LaAuSn (F-43m), (110) surface, 4.9 Å film by r²SCAN → surface energy 1.0 J m-2